compound  space group  system  theory  remark  result
MgCd2SSe2  Immm, No. 71  (010) facet, 11.0 Å thin film  PBEsol  -  surface energy 0.34 J m-2
PtPdS4  C2/m, No. 12  -  HSE06+D3(BJ)  -  theoretical largest energy gap near the Fermi level 1.079 eV; theoretical ε(lowest unoccupied) − ε(highest occupied) 1.079 eV
Nb2Mo2S5Se3  P1, No. 1  substitutional Sb on the Se site (Sb_Se) (site 1 of 3), 1/6 substitution  r²SCAN+D3(BJ)  -  ΔE_sub 1.85 eV
ordered La4As2.5P0.5  I-4, No. 82  -  HSE06  -  elastic stiffness c33 123.5 GPa; elastic stiffness c44 27.10 GPa; Voigt-Reuss-Hill Poisson ratio ν_VRH 0.282
Rb2PoCl6  I4/m, No. 87  -  HSE06  -  volume per atom 33.1 Å^3/atom
Pd5Al2  C2/c  Ag substituting for Pd (12-fold site), 1 in 20  PBEsol  -  mean density of states in a window of roughly ±0.4 eV centred on E_F 0.350 states/eV per atom
NiAuTe4  P2/m, No. 10  neutral H at an interstitial site (H_i), supercell size: 24 atoms  HSEsol  -  mean density of states in a window of roughly ±0.4 eV centred on E_F 0.382 states/eV per atom
Al3Sc6In2GaN12  P-1, No. 2  -  rev-vdW-DF2  -  volume per atom 10.8 Å^3/atom
GaAl3N3P  Amm2, No. 38  neutral N-on-P antisite (N_P), relative to the pure elements, supercell of 64 atoms  BEEF-vdW  doubtful: it includes the strain energy of another functional's geometry  E_form -3.13 eV
MgBrAt  C2/m, No. 12  sheet, layer number N = 1  rVV10  -  formation enthalpy -1.30 eV per atom
MgCd3SeTe3  Pm  -  PBEsol  -  formation enthalpy -0.53 eV per atom
Fe6Co2Pd3Ni  P4mm, No. 99  -  EAM (force field)  doubtful: it relaxed to a cell whose proportions differ from the given one's by over 8%  elastic stiffness c44 102.5 GPa; Voigt-Reuss-Hill Poisson ratio ν_VRH 0.390
Pd6Ag2B  Fm-3m  -  LAK  doubtful  mean density of states in a window of roughly ±0.4 eV centred on E_F 0.387 states/eV per atom
ZrSnS2Se2  Pmn21, No. 31  sheet, layer number N = 1  HSE06+D3(BJ)  -  electron affinity 5.89 eV
FePd2O6  P-31m, No. 162  sheet, number of layers: 2  LDA+U  -  net spin moment 0.22 μB/atom
Sc5RuPd4  P4/mmm, No. 123  neutral Sc-on-Ru antisite (Sc_Ru), relative to the pure elements, supercell of 40 atoms  r²SCAN+D3(BJ)  doubtful: it includes the strain energy of another functional's geometry  E_form 2.38 eV